Computed values

Task: estimate the r²SCAN result for the In-Ga compound In3Ga8 (space group Immm, no. 71).
Answer: avg. Bader vol. (In) 25.5 Å³ and avg. Bader vol. (Ga) 19.8 Å³

Task: estimate the r²SCAN result for the Mg-Ga-Al compound MgGaAl4 (space group Cmmm, no. 65).
Answer: ΔH_f 0.0 eV atom⁻¹

Task: estimate the r²SCAN result for Pd4Pt3Ga (space group C2/m).
Answer: avg. Bader vol. (Pd) 14.4 Å³, avg. Bader vol. (Pt) 16.8 Å³ and avg. Bader vol. (Ga) 11.2 Å³

Q: What does r2SCAN+U give for In3MoO7 (space group P21)?
A: The net magnetic moment μ is 0.1 Bohr magnetons per atom.

Task: estimate the r²SCAN result for recoil-free γ-ray resonance absorption by osmium-189 in Sr6ZnOs2O12 (strontium zinc osmium oxide) (space group C2/m, no. 12).
Answer: δ(Os) relative to the ¹⁸⁹Ir source -0.15 mm/s

Q: What does r2SCAN+U shifted to the HSE06 gap give for cobalt antimonate (space group P321, no. 150)?
A: The refractive index n (λ → ∞) is 2.12, the electronic part of the relative permittivity (ε_el) is 4.50, the index of refraction at 589 nm is 2.24, the long-wavelength refractive-index anisotropy is 0.081, the double refraction for 589 nm light is 0.021 and the threshold energy for direct absorption of 1 per micrometer is 2.02 eV.

Task: estimate the r2SCAN+rVV10 result for GdSeI (space group Pmmn).
Answer: average electron effective mass 5.50 m_0

Q: What does r²SCAN give for MgGa2SiN4 (space group I-42m, no. 121)?
A: The n(N 2p) per atom summed over filled states is 4.5 and the occupied N 2p band center relative to the valence band maximum is -2.51 eV.

Task: estimate the r²SCAN result for the Sc-Ir-In compound Sc2IrIn8 (space group P4/mmm, no. 123).
Answer: bare intraband plasma frequency ħω_p 4.62 eV, minimum unscreened plasma energy over polarizations 3.60 eV, lowest plasmon frequency 12.50 eV, plasmonic figure of merit −ε′/ε″ at 633 nm 0.18, α_s (opaque sample) 37 % and VLT (10 nm film) 17 %

Task: estimate the r2SCAN+rVV10 result for RbSc2Br6 (space group C2/m).
Answer: minimum scandium–bromine bond distance d_min 2.66 angstrom and minimum rubidium–bromine bond distance d_min 3.35 angstrom

Q: What does r²SCAN give for Ba4PdTi2O10 (barium palladium titanium oxide) (space group Cmce, no. 64)?
A: The calculated lowest direct bandgap is 2.31 eV.

Task: estimate the r²SCAN result for the Fe-Rh-Ir compound FeRh2Ir8 (space group C2/m, no. 12).
Answer: D(E_F) 0.95 per eV per atom

Q: What does r²SCAN give for ZnV4S8 (zinc vanadium sulfide) (space group F-43m, no. 216)?
A: The incompressibility is 77 GPa.

Q: What does r²SCAN give for ZnAs4 (zinc arsenide) (space group P2_1/c, no. 14)?
A: The resistivity–mean free path product along the worst axis is 505 ×10⁻¹⁶ Ω m².

Task: estimate the r²SCAN result for the Tm-Au-Al compound TmAuAl (space group Pnma, no. 62) (remark: 4f levels left out).
Answer: calculated band gap with SOC 0.00 eV

Task: estimate the r²SCAN result for the Yb-Pd compound YbPd3 (space group Pm-3m, no. 221).
Answer: DOS at the Fermi level (SOC included) 1.72 per eV per atom

Q: What does r2SCAN+rVV10 give for C22H30MgO10 (space group P-1, no. 2)?
A: The avg. Bader vol. (Mg) is 4.6 Å³, the avg. Bader vol. (H) is 6.0 Å³, the avg. Bader vol. (C) is 8.2 Å³ and the avg. Bader vol. (O) is 17.3 Å³.

Q: What does r²SCAN give for Mn3Ir (space group Pmmn) (remark: metallic, and in good metals electrons carry most of the heat)?
A: The B/G ratio is 2.22, the longitudinal sound velocity v_L is 4.54 km/s, the sound velocity v_T (shear mode) is 2.41 km/s, the average sound velocity is 2.69 km/s, the Debye temperature θ_D is 331 K and the minimum lattice thermal conductivity κ_min is 0.89 W/(m·K).

Task: estimate the r²SCAN result for Ca2Cu7Zn3 (space group P2/m).
Answer: real part of the dielectric function at 633 nm -15 and imaginary dielectric function ε_2(633 nm) 6.3

Task: estimate the r2SCAN+rVV10 result for Y6Sb2As3Te (space group C2/m, no. 12).
Answer: occupied Te 5p band center relative to the Fermi level -4.02 eV

Task: estimate the HSE result for Eu2CrO3 (europium chromium oxide) (space group Immm, no. 71).
Answer: calculated lowest direct bandgap 0.75 eV

Task: estimate the r²SCAN result for the Rh-Pd compound RhPd3 (space group Pm-3m, no. 221).
Answer: calculated band gap 0.0 eV

Q: What does r2SCAN+U give for V4O5F7 (space group P1, no. 1)?
A: The hole eff. mass (22° from bc-plane normal) is 16 m_0 and the hole effective mass m_h* at 21° from [010] is 38 m_0.

Q: What does r²SCAN give for Y3Ag (space group Pnma)?
A: The D(E_F) is 0.64 per eV per atom.